First-principles data

Crystal; Symmetry; System; Theory; Remark; Result
monoclinic Pt2Ni2Rh; C2/m; -; r2SCAN meta-GGA; -; "density 15.16 g/cm³; mean distance to the nearest neighbour 2.613 Å; lattice constant a 8.333 Å; lattice constant b 3.783 Å; lattice constant c 5.875 Å; β of the conventional cell 133.8 °"
tetragonal Ti2SiAsTe2; P-4m2; two-dimensional (2D) nanosheet, 2 layers; r2SCAN+D3(BJ); -; "mean distance to the nearest neighbour 2.680 Å; height between the outermost atoms 16.28 Å; mean spacing of the layers 9.704 Å"
IrAg8; I4/mmm; -; r2SCAN meta-GGA; -; "lattice constant a 8.583 Å; lattice constant c 4.123 Å"
tetragonal ordered W0.5Mo0.5GeSi (110) surface; P4/mmm; 6.9 Å film; PBEsol+DMFT; -; "largest lasting moment of a d shell in the paramagnet 0.242 μB; largest instantaneous moment of a d shell 1.785 μB; mass enhancement of the quasiparticles 1.083"
Heusler AlCo2Ta (110) surface; -; 4.2 Å film; DFT-LDA; -; net moment 0.0 μB per atom
tetragonal GaAuTe2; I-42d; -; PET-OMat-S (machine-learned potential); -; volume 31 Å³ per atom
tetragonal Nb5SiAs2 (100) surface; I4/mcm; 10.0 Å film; DFT (PBEsol); -; density of states within about 0.2 eV of the Fermi level 0.676 states/eV per atom
Mg4Zr4Pd3Pt5; Cm; -; DFT (PBEsol); -; volume 18 Å³ per atom
Nb10Ge7; P-31m; -; DFT (PBEsol); -; density of states within about 0.4 eV of the Fermi level 0.523 states/eV per atom
Ga4N3P; -; slab model of the (11-20) surface, about 8 Å thick (on the ordered crystal's own axes), with Sb for the outermost P; BEEF-vdW; -; ionization potential 4.9 eV
InGaPAs; P2; Cd substituting for In (site 1 of 2), 1 in 6; PET-OMat-S+D3(BJ) (machine-learned potential); -; substitution energy 0.7 eV
tetragonal VMgGe (100) surface; P4/nmm; 7.6 Å film; r2SCAN meta-GGA; doubtful: it includes the strain energy of another functional's geometry; surface energy 1.6 J/m²
BiYO2I2; -; Se_I (next to 1 Bi, 4 I, 4 O and 4 Y) in a sheet, 1 in 8; r2SCAN+D3(BJ); doubtful; electron affinity 6.3 eV
monoclinic ordered Cd0.5Zn0.5Se0.5Te0.5; Cc; Hg_Zn, 1 in 8; r2SCAN+rVV10; -; "computed widest gap near the Fermi level 1.142 eV; computed gap between filled and empty levels 1.142 eV"
tetragonal ordered AlP0.25As0.5Sb0.25 (100) surface; I-42m; 14.4 Å film; r2SCAN+rVV10; -; ionization potential 5.2 eV
TaVFe4; F-43m; -; WC; doubtful: the result may owe much to the strain of another method's geometry; largest spin moment on one atom 1.586 μB
Fe2Ni3Pt4; Fmm2; -; PET-OMat-S (machine-learned potential); -; "transverse speed of sound in a polycrystal 2.358 km/s; elastic Debye temperature 329.8 K"
trigonal Al2La3Mg; P-3m1; -; r2SCAN meta-GGA; -; density of states within about 0.4 eV of the Fermi level 0.692 states/eV per atom
CuAu-I-type GaAs0.5Sb0.5; -; -; DFT-LDA; -; volume 25 Å³ per atom
tetragonal SnRaLiNaSe4; I-4; -; MS-PBEl; -; "hole mass (harmonic mean over directions) 1.281 m_e; energy of mixing from Li2RaSnSe4 and Na2RaSnSe4 in the I-42m structure -8.527 meV/atom"
CaZnAs; C2/m; (001) surface, 12.7 Å film; r2SCAN+SOC; doubtful: it includes the strain energy of another functional's geometry; surface energy 0.5 J/m²
WOF3; -; W-site vanadium in a sheet, 1 in 4; HSE03; -; "density of states within about 0.4 eV of the Fermi level 0.122 states/eV per atom; spin polarisation near the Fermi level 3.23 %; net spin moment of the cell 1 μB; largest spin moment on one atom 1.476 μB"
tetragonal VWO4 (110) surface; I41md; 7.1 Å film; DFT (PBEsol); -; density of states within about 0.2 eV of the Fermi level 0.383 states/eV per atom
NbRhAu; I4mm; (110) surface, 4.7 Å film; DFT (PBEsol); -; work function 4.8 eV